AgMg₂AlSe₄ (Pmn2₁); DFT (r2SCAN); electronic permittivity by r2SCAN: 4.99
ZnAlAsSe (Pmm2); DFT (r2SCAN); electronic permittivity by r2SCAN: 7.43
ZnAlON (Pca2₁); DFT (r2SCAN); electronic permittivity by r2SCAN: 4.11
InGeSe (R3̄m); DFT (r2SCAN); electronic permittivity by r2SCAN: 9.54
Mg₂TeO₅ (Cmcm); DFT (r2SCAN); electronic permittivity by r2SCAN: 3.14
P₄S₆ (tetraphosphorus hexasulfide) (P2₁/m); DFT (r2SCAN); electronic permittivity by r2SCAN: 5.02
Tl2LaBr5 (Pnma); DFT (r2SCAN); electronic permittivity by r2SCAN: 4.31
Au3PSe4 (Pmn21); DFT (r2SCAN); electronic permittivity by r2SCAN: 11.68
C₄H₄N₈ (P2₁/c); DFT (r2SCAN); electronic permittivity by r2SCAN: 2.91
PtSi₃P₂ (P1); DFT (r2SCAN); electronic permittivity by r2SCAN: 16.34
Ag₃SbSe₂S₂ (C2); DFT (r2SCAN); electronic permittivity by r2SCAN: 9.78
ordered Hg₀.₁₂₅Cd₀.₈₇₅Te (F4̄3m); DFT (r2SCAN); electronic permittivity by r2SCAN: 8.12
Zn2GeSiN4 (P21); DFT (r2SCAN); electronic permittivity by r2SCAN: 5.13
CdSiAsP (I2₁2₁2₁); DFT (r2SCAN); electronic permittivity by r2SCAN: 10.41
ordered Mg₀.₈Cd₀.₂O (C2/m); DFT (r2SCAN); electronic permittivity by r2SCAN: 3.43
CaAl₂O₄ (calcium monoaluminate) (C2); DFT (r2SCAN); electronic permittivity by r2SCAN: 2.77
MgAl₂O₄ (magnesium aluminum oxide) (Cmcm); DFT (r2SCAN); electronic permittivity by r2SCAN: 3.09 [experiment: MgAl2O4 (Fd-3m): electronic permittivity 2.96 (square of refractive index)]
RbCdGeAs₂ (P1̄); DFT (r2SCAN); electronic permittivity by r2SCAN: 8.66
PbGa₄O₇ (Pmn2₁); DFT (r2SCAN); electronic permittivity by r2SCAN: 3.56
LaBi₂O₄Cl (P2₁/c); DFT (r2SCAN); electronic permittivity by r2SCAN: 4.79
Cu2MgSiSe2S2 (C2); DFT (r2SCAN); electronic permittivity by r2SCAN: 6.61